{"formula": "Zr5O2", "sg": "C2/c", "xc": "r2SCAN meta-GGA", "elongation of the equilibrium shape": 1.06, "flatness of the equilibrium shape": 1.03, "share of the equilibrium shape on its main form of face [%]": 22.8, "mean surface energy of the equilibrium shape [J/m²]": 1.82, "formation energy of a 5 nm particle [eV per atom]": -1.468, "sphericity of the equilibrium shape": 0.95}
{"formula": "CaLaFeO4", "sg": "I4mm", "xc": "HSE06 hybrid DFT", "formation energy [eV/atom]": -2.76}
{"formula": "RbCu2TaTe4", "sg": "Ama2, orthorhombic", "xc": "r2SCAN meta-GGA", "electronic permittivity by r2SCAN": 6.90}
{"formula": "K3U2O7", "sg": "I4/mmm", "xc": "r2SCAN meta-GGA", "volume [Å³/atom]": 16.9}
{"formula": "ZrCoSi3", "sg": "Cmmm", "xc": "r2SCAN meta-GGA", "formation energy [eV/atom]": -0.62}
{"formula": "Ta2N", "sg": "P4/nmm, tetragonal", "xc": "r2SCAN meta-GGA", "volume [Å³/atom]": 13.1}
{"formula": "Zr4CoPd", "sg": "P4/mcc", "xc": "r2SCAN meta-GGA", "density [g/cm³]": 7.64, "energy above competing phases [meV/atom]": 19, "cohesive energy [eV/atom]": 5.60, "states at Fermi level [per eV per atom]": 1.07}
{"formula": "YCCl", "sg": "C2/m", "xc": "rev-vdW-DF2", "net magnetic moment [μB/atom]": 0.00}
{"formula": "SnTe5", "sg": "C2, monoclinic", "xc": "HSE06 hybrid DFT", "computed band gap [eV]": 0.00}
{"formula": "PdAl31Bi16Sb16", "sg": "C2, monoclinic", "case": "(110) face", "xc": "r2SCAN+rVV10", "surface energy [J/m2]": 0.75}
{"formula": "BaMg26Se27", "sg": "Fm-3m, cubic", "xc": "r2SCANh", "computed band gap with spin-orbit coupling [eV]": 2.98, "density [g/cm³]": 4.25, "energy above competing phases [meV/atom]": 40}
{"formula": "Ca3In2Br8", "sg": "R-3m, rhombohedral", "xc": "r2SCAN+rVV10", "net magnetic moment [μB/atom]": 0.00}